1. polar orthorhombic Hf0.5Zr0.5O2 (space group 29) with a cation-site Ge fraction of 6.25%, (111) film, equibiaxial strain +1%, one SQS realization (Hf15Zr15Ge2O64), lowest unconstrained path found for polarization switching in 32 f.u.: DFT-r2SCAN (remark: not checked against measurements; the saddle is unconfirmed) switching barrier 12.3 meV per formula unit
2. molecule of O2 occupying an interstice of the amorphous InGaZnO4 network, relative to O2 gas with EF at the conduction band minimum, for a void-adjacent site whose q = 0 configuration is triplet O2 with neither O metal-bound: DFT-HSE06 (remark: a learned potential made the glass; not checked against measurements, and a related check on crystals missed; without dispersion; one site in one model) formation energy (charge -1) 0.22 eV, formation energy (charge -2) -0.03 eV
3. the gas-phase dissociative electron attachment e⁻ + TiCpCl2 → TiCl2 + Cp⁻: PBE0-D3(BJ)//ωB97X-D3(BJ) (remark: not checked against measurements) thermochemical threshold energy at 0 K 2.27 eV
4. interstitial F at the metastable form of the coincidence interface of Al-terminated θ-CuAl2(001) with Ta-terminated WC-type TaN(0001), minimum-energy site, areal solute density 1/1.08 nm⁻², commensurate 3:15 surface cells, θ = 15°, ε(TaN) = 0.1%, -3.7%: DFT-r2SCAN (remark: an idealized interface, with no sites tried inside the TaN; the clean interface may be only metastable) shortest F-Al distance from the solute 1.80 Å, Bader charge of the F solute -1.04 e, Voronoi volume of the F solute 14.4 Å³
5. the reaction AlH(N(CH3)3)* → AlH* + N(CH3)3* on Al-terminated θ-CuAl2(001): RPBE//rev-vdW-DF2 activation barrier from the adsorbed reactant 0.54 eV
6. a-SiO2 with a surface OH coverage of 4.1 per nm², inhibitor layer of ethanol (bound by EtOH + OH* → C2H5O* + H2O), surface cell area 1.45 nm²: optB88-vdW//r2SCAN+rVV10 (remark: r2SCAN+rVV10 missed its lab check on layers' densities and losses; one patch of a glass that a learned potential made; the slab has a lower form; this layer may not form) saturation coverage (until sites run out or further molecules gain over 0.5 eV less than the first) 3.4 molecules per nm²
7. reaction Mo(Cp)* → Mo(cyclo[CCHCHCHCH])* + H* on Mo(321): optB88-vdW//rev-vdW-DF2 (remark: the same calculation in rev-vdW-DF2 missed its lab check) activation barrier from the adsorbed reactant 0.51 eV
8. freestanding (001)-oriented antipolar Pbca Hf0.5Zr0.5O2 thin film with a thickness of 6 cation layers, orientation given in the axes of a 10.0 × 5.2 × 5.1 Å cell, Hf planes alternating with Zr planes, 5 H2O per surface, in-plane cell area 53 Å²: r2SCAN+rVV10 (remark: this method missed its lab check) surface energy (mean of both faces, relative to the crystal and free H2O at 0 K) -0.38 J/m², energy change from the bare film (per H2O taken up, negative if favorable) -1.645 eV
9. Sc3Ni4Si4 (scandium nickel silicide) [Immm], r2SCAN-relaxed structure, a < b < c: DFT-PBEsol product ρλ of resistivity and mean free path (constant mean free path, along a) 15.4 ×10⁻¹⁶ Ω m², product ρλ of resistivity and mean free path (constant mean free path, along b) 31.0 ×10⁻¹⁶ Ω m², product ρλ of resistivity and mean free path (constant mean free path, along c) 20.3 ×10⁻¹⁶ Ω m², product ρλ of resistivity and mean free path (constant mean free path, from the conductivity's mean over directions) 20.5 ×10⁻¹⁶ Ω m²
10. gas-phase dissociative electron attachment e⁻ + CuMe2 → CuMe⁻ + CH3: B2GP-PLYP-D3(BJ)//ωB97X-D3(BJ) (remark: not checked against measurements; the double hybrid and the other functionals disagree) thermochemical threshold energy at 0 K 0.07 eV
11. intermetallic SrNi2Al9 [P6/mmm], after r2SCAN structural relaxation: r2SCAN with spin–orbit coupling + Boltzmann transport with a constant mean free path (remark: not checked against measurements) transverse orbital magnetoresistance Δρ/ρ (averaged over three axes, with field times mean free path at 100 T nm) 1.9 %, transverse orbital magnetoresistance Δρ/ρ (averaged over three axes, with field times mean free path at 1000 T nm) 53 %, longitudinal orbital magnetoresistance Δρ/ρ (averaged over three axes, with field times mean free path at 100 T nm) 0.77 %, longitudinal orbital magnetoresistance Δρ/ρ (averaged over three axes, with field times mean free path at 1000 T nm) 16 %
12. bare amorphous Al2O3, reaction O-[C4H12NSi]* + HfCl4 → O-HfCl3* + [C4H12NSi]Cl* at a full inhibitor layer of (dimethylamino)trimethylsilane (bound by SiMe3(NMe2) → SiC4H12N* + CH3*; 0.9 per nm²), 1.11 nm² cell, gas at 10 Pa: transition-state theory on HSE06-D3(BJ)//r2SCAN+rVV10 (remark: not checked against measurements; from a constrained structure, not a true saddle; one patch of a glass that a learned potential made; the product can fall back, so it assumes a further step that takes 1 s; with estimated vibrations) log10 of the net rate per site in s⁻¹, ignoring competing reactions (150 °C) -17.4, log10 of the net rate per site in s⁻¹, ignoring competing reactions (250 °C) -11.8, log10 of the net rate per site in s⁻¹, ignoring competing reactions (350 °C) -9.5
13. gas-phase DEA reaction HfF3(NH3) + e⁻ → HfF2(NH3) + F⁻: r2SCAN-D4//ωB97X-D3(BJ) (remark: not checked against measurements; the spin-orbit correction may lower a closed shell slightly too much) thermochemical threshold energy at 0 K 3.60 eV
14. Sb5/Ru(0001), adsorption only, no surface reaction: r2SCAN+rVV10 (remark: this method missed its lab check; the program warned about an electronic state) energy of the heaped or upright form less the flat-lying form 3.23 eV
15. splitting of CH3CH* into CH3* and CH* on the TaSi2(10-12) surface with silicon as the outermost layer: harmonic transition-state theory on optB88-vdW//rev-vdW-DF2 (remark: the same calculation in rev-vdW-DF2 missed its lab check on barriers) log10 of the forward rate constant in s⁻¹ (200 °C) -4.2, log10 of the forward rate constant in s⁻¹ (300 °C) -1.1, log10 of the forward rate constant in s⁻¹ (400 °C) 1.1, log10 of the backward rate constant in s⁻¹ (300 °C, per site at unit coverages) -5.2
16. fluorinated m-HfO2(-111) slab with 18.3 F atoms per nm² of surface, Cl atom (bonded to Mo; one of 2 alike) of intact adsorbed MoO2Cl2, at a coverage of 0.76/nm²: r2SCAN+rVV10 (remark: the surface is metastable, as it has a lower form; a bond of the surface opens) bond length Cl-Mo 2.24 Å, height above the adsorbate-free surface's top heavy atom 2.1 Å
17. amorphous 3:1:2 indium-gallium-zinc oxide, O atom (bonded to 2 In and 1 Zn; to 3 In and 1 Zn without the defect; 2.70 Å from the defect) at an O vacancy holding two H (charge 0; as two H on metals; the missing O was bonded to 1 In, 1 Ga and 2 Zn; nearest metals Zn at 1.9 Å, Ga at 1.9 Å, Zn at 2.2 Å, In at 2.8 Å and Ga at 3.4 Å): DFT-r2SCAN (remark: such values missed their lab check; a learned potential made the glass) quadrupole coupling C_Q of ¹⁷O 5.77 MHz, field-gradient asymmetry η 0.13
18. the gas-phase dissociation Sc(MeCp)⁺ → Sc + MeCp⁺: ωB97M-V//ωB97X-D3(BJ) (remark: not checked against measurements; a ground state's spin is unsure) dissociation energy at 0 K 6.05 eV
19. glassy HfSiO4, one H2O molecule, one amorphous cell, at its Hf2Si5O7 ring bottleneck, nearest atom 1.82 Å from the center in the gas-free matrix, minimum penetrant–matrix distance H–O 1.77 Å: transition-state theory on r2SCAN+rVV10 (remark: not checked against measurements; a learned potential made the glass; for the intact gas, which may also react with the glass; uncertain by an order of magnitude or more; a real film may be far more permeable) log10 of the permeability in mol/(m s Pa) (that cell's, dilute gas, 200 °C) -18.2, log10 of the permeability in mol/(m s Pa) (that cell's, dilute gas, 400 °C) -17.4, log10 of the permeability in mol/(m s Pa) (that cell's, dilute gas, 900 °C) -16.4
20. amorphous 5:1:6 indium-gallium-zinc oxide, Zn atom (neighbours O at 1.90, 1.98 and 2.00 Å; nearest metal Zn at 2.80 Å; 1.89 Å from the defect) with the most spin in its sphere at an O vacancy holding one H (charge 0; as H on metal; the missing O was bonded to 1 In and 3 Zn; nearest metals Zn at 1.9 Å, Zn at 2.0 Å, In at 2.2 Å, Zn at 2.2 Å and Zn at 3.1 Å): LAK on r2SCAN geometries (remark: not checked against measurements; a learned potential made the glass; it may ionize in a larger cell; the isotropic part lacks core polarization; this form is never the stable one in HSE06) isotropic ⁶⁷Zn hyperfine coupling 264 MHz, principal ⁶⁷Zn hyperfine value (smallest in size) 253 MHz, principal ⁶⁷Zn hyperfine value (middle in size) 255 MHz, principal ⁶⁷Zn hyperfine value (largest in size) 283 MHz
21. reaction Hf(N(CH3)2)2(NH)* → Hf(N(CH3)2)2* + NH* on Hf/N-terminated HfN(100): r2SCAN+rVV10//rev-vdW-DF2 (remark: this method puts whole depositions too far uphill; the program warned about an electronic state) reaction energy (each species adsorbed separately) 1.56 eV
22. the gas-phase dissociative electron attachment e⁻ + GeH2(NMe3) → GeH(NMe3)⁻ (as loosely held pieces) + H: CCSD(T)//ωB97X-D3(BJ) (remark: not checked against measurements) thermochemical threshold energy at 0 K 2.83 eV
23. Si32C16O48H32 model of organosilicate glass (SiCOH) in which one bridge in four is CH2, one H2 molecule: rev-vdW-DF2 on r2SCAN+rVV10 geometries (remark: not checked against measurements; the glass is a bond-switching model; in some cells the top is approximate, as no saddle converged) barrier to permeation (highest point of the easiest path through the glass, relative to the free gas, median over 5 cells) 0.30 eV, barrier to diffusion (highest point of the easiest path through the glass, relative to the lowest site, median over 5 cells) 0.44 eV
24. amorphous 5:1:3 indium-gallium-zinc oxide, In atom (bonded to 5 O; to 6 O without the defect; 2.41 Å from the defect) at an O vacancy (charge +2; the missing O was bonded to 3 In; nearest metals In at 2.1 Å, In at 2.4 Å, In at 2.5 Å, Ga at 3.1 Å and Zn at 3.5 Å): LAK on r2SCAN geometries (remark: such values missed their lab check, which had only other elements; a learned potential made the glass) quadrupole coupling C_Q of ¹¹⁵In 220 MHz